Computed values

K3NaU3S8 in R-3m by r²SCAN+rVV10 → electron mass (in the ab plane) 3.0 m_e
SnGe2F6 in C2/c by r²SCAN+rVV10 → electron mass (at 6° from a) 0.91 m_e, electron mass (along b) 1.1 m_e, electron mass (at 6° from the normal to the ab plane) 1.4 m_e
triclinic C12H18CdN10O10P2 in P-1 by r²SCAN+rVV10 → electron mass (at 25° from the normal to the bc plane) 5.1 m_e, electron mass (at 15° from b) 10 m_e
triclinic BiAu5S4 in P-1 by r2SCAN → electron mass (at 12° from [11−1]) 0.22 m_e, electron mass (at 21° from [101]) 0.46 m_e, electron mass (at 14° from [1−1−1]) 0.52 m_e
C15H13FN2O3 in P-1 by r²SCAN+rVV10 → electron mass (at 9° from b) 13 m_e, electron mass (at 9° from the normal to the bc plane) 17 m_e
triclinic K2NF7 in P-1 by r2SCAN → electron mass (at 4° from the normal to the ac plane) 41 m_e
CH2ClF in P21 by r²SCAN+rVV10 → electron mass (along a) 3.2 m_e, electron mass (normal to the ab plane) 4.4 m_e, electron mass (along b) 4.9 m_e
H-LiTa3O8 in Pmma by r2SCAN → electron mass (along b) 0.39 m_e, electron mass (along a) 2.7 m_e, electron mass (along c) 2.8 m_e
Ba2CdSbP in P21/m by r²SCAN+rVV10 → electron mass (at 13° from the normal to the bc plane) 0.53 m_e, electron mass (along b) 0.55 m_e, electron mass (at 13° from c) 0.89 m_e
RuGe4P4 in P1 by r2SCAN → electron mass (at 9° from the normal to the ac plane) 0.19 m_e, electron mass (at 19° from [10−1]) 0.27 m_e, electron mass (at 8° from [101]) 0.85 m_e
tetragonal SrBi3O4Cl3 in I4mm by r²SCAN+rVV10 → electron mass (in the ab plane) 0.27 m_e, electron mass (along c) 2.1 m_e
Rb2CaCdSb2 in Ibam by r²SCAN+rVV10 → electron mass (along a) 0.33 m_e, electron mass (along c) 0.89 m_e, electron mass (along b) 18 m_e
Cu2UO2(AsO4)2 in C2/m by r2SCAN → electron mass (along b) 2.1 m_e, electron mass (along c) 5.5 m_e
monoclinic Rb2KPaO4 in P2/m by r2SCAN → electron mass (along b) 2.2 m_e, electron mass (at 9° from [101]) 6.0 m_e, electron mass (at 12° from [10−1]) 10 m_e
rhombohedral RbCdAsO4 in R-3 by r2SCAN → electron mass (in the ab plane) 0.38 m_e, electron mass (along c) 0.70 m_e
rhombohedral K2PbTe3O12 in R-3m by r2SCAN → electron mass (in the ab plane) 0.37 m_e, electron mass (along c) 0.36 m_e
Eu(H2PO4)2 in P1 by r²SCAN+rVV10 → electron mass (at 16° from [10−1]) 0.49 m_e, electron mass (at 7° from [1−11]) 0.50 m_e, electron mass (at 19° from [111]) 0.53 m_e
tetragonal Zn2PdO4 in P4122 by r2SCAN → electron mass (in the ab plane) 0.98 m_e, electron mass (along c) 4.0 m_e
triclinic C15H9Br2NO3 in P-1 by r²SCAN+rVV10 → electron mass (at 6° from [110]) 5.0 m_e, electron mass (at 10° from [1−10]) 8.8 m_e
monoclinic Ba(IO3)2 (barium iodate) in C2/c by r2SCAN → electron mass (at 5° from c) 0.50 m_e, electron mass (at 5° from the normal to the bc plane) 1.4 m_e, electron mass (along b) 5.4 m_e
rhombohedral Sr3Sc(BO3)3 in R-3 by r2SCAN → electron mass (in the ab plane) 25 m_e, electron mass (along c) 15 m_e
rhombohedral Nd4Si3S12 in R3c by r2SCAN → electron mass (in the ab plane) 12 m_e, electron mass (along c) 0.67 m_e
monoclinic C20H14F2N2 in P21/c by r²SCAN+rVV10 → electron mass (along c) 0.68 m_e, electron mass (along b) 15 m_e, electron mass (normal to the bc plane) 20 m_e
monoclinic SrCaSn(PO4)2 in P21/m by r2SCAN → electron mass (along b) 1.1 m_e, electron mass (along a) 1.6 m_e
orthorhombic CaAl2Se2S2 in Cccm by r2SCAN → electron mass (along b) 0.53 m_e, electron mass (along a) 0.62 m_e, electron mass (along c) 1.9 m_e
hexagonal BI3 (boron iodide) in P63/m by r²SCAN+rVV10 → electron mass (in the ab plane) 1.7 m_e, electron mass (along c) 3.7 m_e
monoclinic KEuP4O12 in P21 by r2SCAN → electron mass (along b) 28 m_e
tetragonal InGa2I3 in I4/mmm by r²SCAN+rVV10 → electron mass (in the ab plane) 0.32 m_e, electron mass (along c) 0.33 m_e
tetragonal Rb4GaCl5 in I4 by r²SCAN+rVV10 → electron mass (in the ab plane) 22 m_e, electron mass (along c) 0.30 m_e
monoclinic Na2CaPuO4 in P2/m by r2SCAN → electron mass (along c) 3.5 m_e, electron mass (along b) 5.7 m_e, electron mass (normal to the bc plane) 19 m_e
monoclinic C4H12AgNS5 in Cc by r²SCAN+rVV10 → electron mass (along c) 0.76 m_e, electron mass (along b) 25 m_e, electron mass (normal to the bc plane) 40 m_e
orthorhombic CaAg2ZrF8 in Pmmm by r2SCAN → electron mass (along b) 0.58 m_e, electron mass (along c) 0.74 m_e, electron mass (along a) 0.76 m_e